Simulation summary

r²SCAN predicts that Ga substituting for Zn in YPdZn (space group P31m) (1 in 9) has a length of lattice vector a of 7.275 Å, a c of 3.832 Å, a ⟨dNN⟩ (dopant site, 4-fold coordination) of 2.694 Å and a change in average atomic volume of 0.018 %.

SCAN predicts that a neutral H interstitial defect in trigonal O6 Pb1 Sr1 Te1 (space group P312, no. 149) (27-atom cell, from the pure elements) (remark: doubtful: it includes the strain energy of another functional's geometry) has a defect formation enthalpy ΔHf of -0.15 eV.

HISS predicts that a Ge-on-Ga substitution in a sheet of F1 Ga1 S1 (1 in 12) has an ionization energy of 7.33 eV.

PBEsol gives cubic ordered PuSe₀.₂₅S₀.₇₅ (space group Pm3̄m, no. 221) a compression modulus of 85 GPa.

PBEsol gives the neutral La vacancy (next to 1 As, 2 Bi and 3 Se) in monoclinic As1 Bi1 La4 Se2 (space group P2/m, no. 10) (32-atom cell) an electronic density of states near the Fermi level (within about 0.4 eV) of 0.368 states/eV per atom.

PBEsol gives a monoclinic Au2 Cs1 F7(0 0 1) slab (space group C2/c, no. 15) (12.6 Å film) a theoretical minimum direct energy gap of 1.928 eV.

MACE-MPA-0 (machine-learned potential) predicts that the neutral Ti vacancy (site 3 of 4) in tetragonal Al1 Cu3 Ti4 (space group P4mm, no. 99) (32-atom cell, from the pure elements) has a defect formation enthalpy ΔHf of 2.28 eV.

HSE06 gives Na substituting for Ge in In2Ge2O7 (space group Fd-3m) (1 in 8) a theoretical largest gap near EF of 1.441 eV, a theoretical energy gap between occupied and unoccupied states of 0.411 eV, a total spin moment per cell of 3 μB and a largest single-site spin moment (m_max) of 0.452 μB. Experimentally, undoped In2Ge2O7 (C2/m) has a band gap of 4.43 eV.